r2SCAN meta-GGA gives LiLa2CuO2S2 [P-4m2] an average volume per atom of 17 A^3/atom.
r2SCAN+D3(BJ) predicts that MgAl2Se4 [P-42m] has an average volume per atom of 25 A^3/atom.